Computed values

Formula & Case & Method & Remark & Result \\
\hline
amorphous HfO2 surface with an OH density of 6.7 nm⁻² & reaction O-[C5H10F3Si]* + Hf(NMe2)4 → O-Hf(NMe2)3* + [C5H10F3Si]NMe2 (Hf(NMe2)4 = tetrakis(dimethylamido)hafnium) at a full inhibitor layer of (dimethylamino)dimethyl(3,3,3-trifluoropropyl)silane (bound by SiMe2(C2H4CF3)(NMe2) + H* → SiC5H10F3* + C2H7N; 1.7 per nm²), 1.19 nm² cell & r2SCAN+rVV10 & an unconfirmed saddle; one patch of a glass that a learned potential made; other bonds change too & Bader charge of the reacting O atom at the transition state -1.53 e; Bader charge of the reacting Si atom at the transition state 2.93 e; Bader charge of the reacting Hf atom at the transition state 2.49 e; Bader charge of the reacting N atom at the transition state -1.28 e \\
amorphous MoO3 with 4.1 OH/nm² (model of the native oxide on Mo) & reaction Mo(MeCp)(CO)2(NO) → Mo(CO)2(NO)* + MeCp* (Mo(MeCp)(CO)2(NO) = dicarbonyl(methylcyclopentadienyl)(nitrosyl)molybdenum), 1.46 nm² cell & r2SCAN+rVV10 & a structure isn't fully relaxed; one patch of a glass that a learned potential made; the saddle may be that of another motion & Bader charge of the reacting O atom at the transition state -1.01 e \\